Computed values

* (001)-oriented MgMo2Si2 surface (P4/mbm), terminated by half a plane of MgSi2, with 2 Mo beneath: r2SCAN displacement of surface magnesium atoms away from the middle of the slab -0.19 Å, displacement of surface silicon atoms away from the middle of the slab -0.15 Å
* (021)-oriented Ca2InN surface (Cmcm), CaIn-terminated, with N beneath: r2SCAN displacement of surface calcium atoms away from the middle of the slab -0.13 Å, displacement of surface indium atoms away from the middle of the slab 0.09 Å
* (110)-oriented Ca2Pd2Ga surface (C2/c), Ca-terminated, with Pd beneath: r2SCAN displacement of surface calcium atoms away from the middle of the slab -0.19 Å
* (001)-oriented PrOs4B4 surface (P42/n), Os2B2-terminated, with Pr beneath: r2SCAN displacement of surface boron atoms away from the middle of the slab -0.17 Å, displacement of surface osmium atoms away from the middle of the slab -0.19 Å
* (011)-oriented Ag2Cu(NO3)4 surface (P-1), terminated by 2 O, with O beneath: r2SCAN displacement of surface oxygen atoms away from the middle of the slab 0.00 Å
* GaRuSbO6 (P42nm), (100) surface, ending in 3 O over GaRuSb: r2SCAN displacement of surface oxygen atoms away from the middle of the slab 0.08 Å
* (10-1)-oriented CaLa2MoO6 surface (P21/c), O-terminated, with O and O beneath: r²SCAN+U displacement of surface oxygen atoms away from the middle of the slab -0.30 Å
* (010)-oriented zinc orthosilicate-IV surface, O-terminated, with Zn beneath: r2SCAN displacement of surface oxygen atoms away from the middle of the slab 0.02 Å
* (001)-oriented Tb4N2Se3 surface (C2/m), terminated by half a plane of Se, with Tb beneath: r2SCAN displacement of surface selenium atoms away from the middle of the slab 0.03 Å
* (10-11)-oriented D019 MoCo3 surface, terminated by 2 Co, with MoCo beneath: r2SCAN displacement of surface cobalt atoms away from the middle of the slab -0.07 Å
* CuScZrS4 (Imma), (101) surface, ending in half a plane of Zr over Cu: r2SCAN displacement of surface zirconium atoms away from the middle of the slab -0.44 Å
* (100)-oriented fcc elemental iron surface (Fm-3m), Fe-terminated, with Fe beneath: r2SCAN displacement of surface iron atoms away from the middle of the slab -0.04 Å
* (20-5)-oriented Li8Bi2PdO10 surface (C2/m), Li8Bi2PdO10-terminated, with Li8Bi2PdO10 beneath: r2SCAN displacement of surface palladium atoms away from the middle of the slab -0.09 Å
* (100)-oriented scandium oxyiodide surface (C2/m), I-terminated, with I and 2 Sc beneath: r²SCAN+rVV10 displacement of surface iodine atoms away from the middle of the slab 0.01 Å
* (111)-oriented Pt2ZrIn surface (Fm-3m), terminated by half a plane of In, with Pt beneath: r2SCAN displacement of surface indium atoms away from the middle of the slab -0.15 Å
* (100)-oriented pyrite-type magnesium difluoride surface, F-terminated, with Mg beneath: r2SCAN displacement of surface fluorine atoms away from the middle of the slab -0.04 Å